Calculated properties

Within HSE06, CrAlO$_{3}$ [R3c, no. 161] is found to have a calculated direct band gap of 4.79 eV, a crystallographic density D$_{x}$ of 4.65 g/cc and a formation energy with respect to competing phases of 18 meV/atom. VAl$_{2}$LiN$_{4}$ [I$\bar{4}$2m, no. 121] was studied in HSE06, where its calculated direct band gap equals 3.86 eV.